Simulation summary

MnGaGe in P4/nmm, (100) surface, 9.9 Å slab
functional: LDA
work function Φ: 4.77 eV